First-principles data

Compound & Symmetry & Case & Theory & Remark & Result \\
\hline
4H-silicon carbide & - & substitutional bismuth impurity at the silicon site (Bi(Si)), 4H polytype, Si(h) site, q = +1, no phonon-carrier scattering, defect concentration 1×10²⁰ cm⁻³, directionally averaged & r2SCAN + T-matrix and Boltzmann transport & this method missed its lab check on dopants that give free carriers; the defect's scattering is probably a little low & relative lowering of the 300 K lattice thermal conductivity 69 %; additional thermal resistivity at 300 K 5.1 m K/kW \\
gas-phase dissociative electron attachment e⁻ + SiMeCl → SiMe + Cl⁻ & - & - & r2SCAN-D4//ωB97X-D3(BJ) & not checked against measurements & minimum energy thermochemically required for the reaction at 0 K 0.94 eV \\
hydroxylated (101) surface of α-cristobalite SiO2, 4.9 OH nm⁻², all single silanols & - & reaction O-H* + Si2Cl6 → O-Si(SiCl3)Cl2* + HCl (first ligand exchange; SiCl3 = trichlorosilyl), 1.63 nm² surface cell & rev-vdW-DF2//r2SCAN+rVV10 & not checked against measurements & adsorption energy before reaction (negative if bound) -0.48 eV; energy of reaction between isolated reactants and isolated products -0.48 eV; reaction energy excluding product desorption (separated reactants to adsorbed products) -0.61 eV; energy of desorption of the gaseous product 0.12 eV \\
dissociation of adsorbed Ti(NH)F3 into adsorbed TiNF3 and H on the N/Ti-terminated TiN(100) surface & - & - & RPBE//rev-vdW-DF2 & - & transition-state energy relative to the adsorbed reactant 1.53 eV \\
CdS & P63mc & inversion domain boundary of the type IDB* on (10-10), under 3% tensile strain along the plane's normal, counting the work against that constant stress & HSE06 on r2SCAN geometries & not checked against measurements & fault energy per unit area 71.1 mJ/m² \\
In-Ga-Zn oxide (amorphous, 1:3:2 metal atomic ratio) & - & In atom (neighbours O at 2.09, 2.17, 2.21 and 2.30 Å; H at 1.80 Å; nearest metal Zn at 3.01 Å; 1.8 Å from the defect) at interstitial H (charge -1; as H on metal; nearest metals In at 1.8 Å, Zn at 2.2 Å, Zn at 2.9 Å, Zn at 2.9 Å and Ga at 3.1 Å) & LAK on r2SCAN geometries & such values missed their lab check, which had only other elements; a learned potential made the glass; usually not the lowest form at this charge; includes a lasting rearrangement of the glass & ¹¹⁵In quadrupolar coupling constant C_Q -317 MHz; EFG asymmetry parameter η 0.86 \\
rock-salt MgO with 1 Be for Mg in 16 formula units & - & (001) film clamped to the lattice of NbN, space group Cm, pseudocubic axes a ≤ b & GGA-PBEsol & not checked against measurements & cell parameter a 4.381 angstrom; length of lattice vector b 4.381 angstrom; unit-cell edge length c 4.090 angstrom; cell volume per formula unit 19.63 Å³; maximum lattice angle deviation from 90° 0.2 ° \\
cubic SrTiO3 & Pm-3m & Si on Ti's site & r2SCAN with HSE06 band edges + a polaron self-interaction correction & a charge may not be stable; the host's gap is unsure; the carriers probably lie mostly on the host's atoms & (0/+) defect level above the top of the valence band 0.66 eV; (0/+) defect level below the bottom of the conduction band 2.67 eV \\
Co at the (11-23)[1-100] symmetric tilt grain boundary in hcp Ru & - & substituting for Ru, 3.63 solute atoms per nm² & r2SCAN + Landauer transport & this method missed its lab check on pure metals' clean boundaries; the solute changed the boundary's structure; what a magnetic solute adds depends strongly on the functional; the functionals differ on the solute's moment; may not be converged & specific resistance for spin-up electrons 1.30 fΩ m²; specific resistance, ↓ spin channel only 1.24 fΩ m² \\
molybdenum & #229 & pair of substitutional aluminum (replacing molybdenum) and interstitial nitrogen atoms, supercell size: 108 sites & r²SCAN & not checked against measurements; the interaction reaches far, so further shells and periodic images may matter; only an order of magnitude, with no vibrational entropy & log₁₀ K_pair at 100 °C (dilute-limit equilibrium ratio of pair concentration to the product of isolated-solute concentrations, all per host atom) 10.1; log₁₀ K_pair at 400 °C (dilute-limit equilibrium ratio of pair concentration to the product of isolated-solute concentrations, all per host atom) 5.7 \\
gas-phase reaction P(OEt)3 + H2O → P(OH)(OEt)2 + EtOH & - & - & transition-state theory on PBE0-D3(BJ) & not checked against measurements; the barrier from the reactants' complex may be much higher & log10(k′/s⁻¹), with k′ the pseudo-first-order rate constant at 100 Pa co-reactant and 200 °C -15.0; log10(k′/s⁻¹), with k′ the pseudo-first-order rate constant at 100 Pa co-reactant and 300 °C -12.1; log10(k′/s⁻¹), with k′ the pseudo-first-order rate constant at 100 Pa co-reactant and 400 °C -9.9 \\
diamond cubic silicon & #227 & silicon self-interstitial next to a substitutional germanium atom (Si(i)–Ge(Si)), charge +1, spin 1/2, about Cs symmetry, nucleus: Ge with 4 Si at 2.39 to 2.43 Å, part of the defect, 3.09 Å from the atom with the most spin & HSE & this charge is never the stable one; the isotropic part lacks core polarization & ⁷³Ge A-tensor principal component with the smallest absolute value -8.88 MHz; ⁷³Ge hyperfine principal value A_2 (ordered by magnitude) -9.03 MHz; ⁷³Ge A-tensor eigenvalue of largest magnitude -10.8 MHz \\
tetragonal P42/nmc phase of Hf0.5Zr0.5O2 with Al (12.5% of cation sites) and Ge (6.25% of cation sites), charge-balanced by vacancies on 3.12% of the O sublattice & - & 0 GPa, Hf13Zr13Al4Ge2O62 quasirandom supercell, single configuration & GGA-PBEsol & the same calculation in r2SCAN+rVV10 missed its lab check; the polar phase is strongly distorted; the tetragonal cell is distorted, and is tetragonal only on average & ΔE vs. Pca2_1 -78.6 meV per formula unit \\
clean NiSi(010) surface (indexed in Pnma with b as the shortest axis) & - & Cl atom (bonded to Si of the surface) of reacted TiCl4 (split into Cl3Ti (on Ni and Si) and Cl (on Si)), adsorbed at a surface density of 0.89 × 10¹⁴ per cm² & r2SCAN+rVV10 & the thin slab distorts; the surface is metastable, as it has a lower form; other products may be lower & Cl–Si(surf) bond length 2.10 angstrom; vertical distance above the highest heavy atom of the adsorbate-free surface 2.0 angstrom \\
isolated neutral K–Rb atom pair & - & most stable electronic state found within the spin-unrestricted approach & scalar-relativistic r2SCAN & - & ⟨S**2⟩ at r = 3.25 Å 0.00; ⟨S**2⟩ at r = 3.5 Å 0.00 \\
V_N near the interface of coherently strained Al0.5Ga0.5N on GaN(0001) & - & 6.2 Å into the GaN from interface 2, the N face, (000-1), of GaN against Al0.5Ga0.5N, at a site bonded to 4 Ga, Fermi level at the VBM of GaN, against N2 molecules & HSE & one site in one model; not checked against measurements & formation energy of the +3 charge state 0.17 eV; formation energy of the +2 charge state 0.67 eV; formation energy of the +1 charge state 1.07 eV; formation energy of the 0 charge state 4.19 eV; formation energy of the -1 charge state 7.37 eV \\
gaseous GeH2(AsH3) & - & name: (arsine)dihydridogermanium & binary-encounter-Bethe (BEB) theory on Hartree-Fock orbitals with an ωB97M-V threshold & not checked against measurements & Maxwellian electron-impact ionization rate coefficient at T_e = 2 eV 7.5e-16 m³/s; Maxwellian electron-impact ionization rate coefficient at T_e = 3 eV 4.5e-15 m³/s; Maxwellian electron-impact ionization rate coefficient at T_e = 5 eV 2.3e-14 m³/s; Maxwellian electron-impact ionization rate coefficient at T_e = 10 eV 9.3e-14 m³/s \\
low-density amorphous structure of InGaZnO4 at 4.75 grams per cubic centimetre & - & O atom (bonded to 2 In and 2 Zn; 3.22 Å from the defect) at an O vacancy holding two H (charge 0; as two H on metals; the missing O was bonded to 2 In, 1 Ga and 1 Zn; nearest metals Zn at 2.0 Å, Ga at 2.4 Å, In at 2.5 Å, In at 2.5 Å and Ga at 3.3 Å) & LAK on r2SCAN geometries & such values missed their lab check; a learned potential made the glass & C_Q (e²qQ/h) of ¹⁷O 2.28 MHz \\
reaction (MeCp)* + O* → cyclo[C(CH2)CHCHCHCH]* + OH* on Pt(111) & - & - & rev-vdW-DF2 & this method missed its lab check; the barrier may be too low, as DFT didn't follow the whole path & energy barrier measured from the isolated adsorbed reactants 0.87 eV \\
wurtzite GaN with Ca on 16.7% of the cation sites and Sn on 16.7% of the cation sites & - & stress-free, one quasi-random Ga32Ca8Sn8N48 cell & GGA-PBEsol & not checked against measurements; the gap is narrow, which makes responses unsure & thickness coupling coefficient kt² 3.9 % \\
second transition state in the aqueous cleavage of the Si-O bond of Si(OH)-O at a bridgehead of the cage Si(OSiH2O)3SiH (a cluster model of SiO2) by acid hydrolysis with H3O⁺ & - & 3 further explicit waters, etchant at 1 mol/L, associative path; at this point: H transfer & ωB97M-V/SMD//B3LYP-D4 & - & Wiberg bond order (WBO) of the silicon–oxygen bond to the leaving group 0.43; IAO partial charge of the central Si 1.89 e; intrinsic atomic orbital (IAO) charge of the departing oxygen -0.89 e \\
wurtzite gallium nitride & #186 & substitutional copper impurity at the gallium site (Cu(Ga)), charge +1, spin 3/2, about C3v symmetry, nucleus: Ga with 4 N at 1.94 to 1.95 Å, 5.51 Å from the atom with the most spin, mean of 3 alike & PBEsol on HSE06 geometries & - & ⁶⁹Ga quadrupolar coupling constant C_Q -1.21 MHz; net unpaired spin inside the atomic Voronoi polyhedron -0.001 electrons \\
anatase (titanium dioxide) & - & oxygen vacancy (V(O)), charge +2, atom: O with 2 Ti at 1.80 Å, part of the defect & r²SCAN & - & ground-state Bader charge of O -1.11 e; Δq_Bader(O) relative to the pristine bulk 0.05 e \\
SiCl4 adsorbed on a free sheet of graphene & - & coverage 0.77 per nm², intact & r2SCAN+rVV10 & not checked against measurements & adsorption energy (negative if bound) -0.38 eV \\